First-principles data

crystal  space group  case  theory  remark  result
clean Mo(110) surface  -  band of the umbrella of CH3 bonded to In (one mode per cell) at the reacting site after the step InMe3 → InMe2* + Me*, 1.1 nm² cell  DFT-PBEsol  such values missed their lab check in r2SCAN+rVV10; the product may have lower forms  ν̃_harm 1108 cm^-1
GeSe in non-crystalline form  -  reaction Ge-Ge + H2O → Ge-OH + H-Ge of one molecule with one Ge-Ge bond, at one 2.5 Å bond picked as typical, with the attacked Ge bonded to 2 Se and 2 Ge, and the leaving Ge to 2 Se and 2 Ge at angles of 92°, 99° and 144° to the bond  r2SCAN on r2SCAN+rVV10 geometries  the same calculation in r2SCAN+rVV10 missed its lab check on reaction energies; a learned potential made the glass  E(product) − E(empty glass) − E(free molecule) 0.87 eV
oxygen vacancy (V_O) close to the interface between amorphous HfO2 and amorphous SiO2  -  2.0 Å into the amorphous HfO2 from interface 1  DFT-r2SCAN  one site in one model; the glass itself may hold the carrier; the same calculation in HSE06 missed its lab check  0/-1 trap level above the valence band edge of amorphous HfO2 3.82 eV; -1/-2 trap level above the valence band edge of amorphous HfO2 4.00 eV
anatase (TiO2)  -  Y–Al defect pair (YTi–AlTi), in its lowest form at each charge  DFT-HSE06  its two charges lie on unlike sites or axes; not checked against measurements  thermodynamic transition level ε(0/-2) relative to the valence band maximum at a hydrostatic volumetric strain of -1.5% 1.269 eV; CTL (0/-2) referenced to the valence band edge, -2% in-plane biaxial strain on (001) 1.512 eV; defect level E(0/-2) − Ev in the most stable orientation, uniaxially stressed along [100] to -1% strain 1.354 eV
titanium aluminum carbide (Ti2AlC)  P63/mmc  Ni replacing Al (NiAl)  PBEsol on r2SCAN geometries  not checked against measurements  heat of solution of nickel (references: bulk Ni and bulk Al) 1.54 eV
HfO2:Ba,Ta (3.12 and 6.25 cat%, respectively) in the monoclinic P21/c phase  -  stress-free, one quasi-random Hf29Ta2BaO64 cell  HSE06 on r2SCAN+rVV10 geometries  not checked against measurements  theoretical band gap (counting any defect levels) 4.97 eV
initially bare Al(100), then modified (added F: 18.9 per nm²)  -  recoil ejection of F from the surface, kick along the outward normal to the F atom, which has 1 F-Al bond to the surface and lies 0.01 Å below the highest atom, 1.27 nm² cell at 0 K, one trajectory after a recoil of 9.075 eV  r2SCAN molecular dynamics  -  increase in potential energy at t = 5.75 fs 1.28 eV; increase in potential energy at t = 12.21 fs 3.05 eV; increase in potential energy at t = 18.4 fs 4.25 eV; increase in potential energy at t = 27.13 fs 5.43 eV; increase in potential energy at t = 37.36 fs 6.21 eV; increase in potential energy at t = 50.8 fs 6.56 eV
amorphous In-Ga-Zn oxide (In:Ga:Zn = 1:1:2)  -  O atom (bonded to 1 In and 2 Zn; 2.81 Å from the defect) at interstitial H (charge -1; as H on metal; nearest metals Zn at 1.7 Å, Ga at 1.7 Å, Zn at 2.6 Å, Ga at 3.2 Å and In at 3.3 Å)  HSE06 on r2SCAN geometries  such values missed their lab check; a learned potential made the glass; usually not the lowest form at this charge; includes a lasting rearrangement of the glass  nuclear quadrupole coupling constant C_Q of ¹⁷O -2.32 MHz